DFT results

r²SCAN+D4 run on orthorhombic CuMg₃Sr₆Zn₂ (Cmmm, No. 65) (remark: doubtful: it includes the strain energy of another functional's geometry) finished: excess enthalpy over a mechanical mixture of P4/mmm Sr₂MgZn and P4/mmm Sr₂MgCu = 2.659 meV/atom